Simulation summary

- tungsten at the Σ9 (114)[1-10] symmetric tilt grain boundary in fcc rhodium, substituting for Rh 0.7 Å from the boundary plane, one solute atom per 1.23 nm²: DFT-r2SCAN (remark: this method missed its lab check) segregation energy from a substitutional site in bulk Rh (negative if bound) 0.01 eV
- Cl-segregated Rh(111)/TiN(001) coincidence interface, one solute atom per 1.00 nm², matched at 16:11 surface cells, rotated by 4.3°, TiN strained by 2.4% and -0.8%: RPBE (remark: not checked against measurements; an idealized interface, with no sites tried inside the TiN) segregation energy from a substitutional site in bulk Rh (negative if bound) (most stable site) -1.63 eV
- W at the Rh(111)/α-quartz SiO₂(0001) coincidence interface with O-terminated SiO₂, one solute atom per 0.81 nm², matched at 13:4 surface cells, rotated by 13.9°, SiO2 strained by -1.5% and -1.5%: DFT-r2SCAN (remark: not checked against measurements; an idealized interface, with no sites tried inside the SiO2) segregation energy from a substitutional site in bulk Rh (negative if bound) (most stable site) -1.13 eV
- Si at the Rh(111)/β-Si₃N₄(0001) coincidence interface, one solute atom per 1.56 nm², matched at 25:3 surface cells, rotated by 30°, Si3N4 strained by 2% and 2%: RPBE (remark: not checked against measurements; an idealized interface, with no sites tried inside the Si3N4) segregation energy from a substitutional site in bulk Rh (negative if bound) (most stable site) -0.83 eV